According to r²SCAN, α-ruthenium tetraphosphide (300 K) has a third-order anharmonic force in classically sampled thermal configurations as a percent of the harmonic force of 12, a percent of heat-carrying phonon scattering due to four-phonon processes of 4 and a percent of lattice heat conduction due to interband phonon tunneling of 1.